* aqueous species Mn(O₂)(H₂O)₄⁺, distorted octahedral, quintet, ligand bound by 2 O; ligand, in any protonation state: peroxide: B3LYP-D4/C-PCM with no outer waters (remark: spin-contaminated) shortest bond length from Mn to the ligand's O 1.883 Å, longest bond length from Mn to the ligand's O 1.888 Å, shortest bond length from Mn to water 2.077 Å, longest bond length from Mn to water 2.242 Å